First-principles data

HSE06-D3(BJ)//r2SCAN+rVV10 gives the reaction O-Ni(C5H5)* + H2O → O-Ni(OH)* + CpH (co-reactant's ligand exchange; following O-H* + NiCp2 → O-Ni(C5H5)* + CpH; the grafted Ni is bonded to one O of the surface) on α-cristobalite SiO2(101) with single silanols (one OH per surface Si) at 4.9 per nm² (1.63 nm² supercell) (remark: r2SCAN+rVV10 missed its lab check on barriers; a higher saddle may lie on the way) a transition-state energy relative to the adsorbed state of 1.31 eV, a transition state energy with respect to the isolated reactants of 0.52 eV, an activation energy of the reverse reaction starting from the adsorbed products of 0.34 eV and an energetic span of the reaction path, desorption included (largest rise from any state to a later one) of 1.42 eV.